formula  symmetry  theory  volume per atom [A^3/atom]
ordered Al<sub>0.5</sub>In<sub>0.25</sub>Ga<sub>0.25</sub>Te<sub>0.75</sub>Se<sub>0.25</sub>  Immm, No. 71  SevenNet-l3i5 (machine-learned potential)  25.7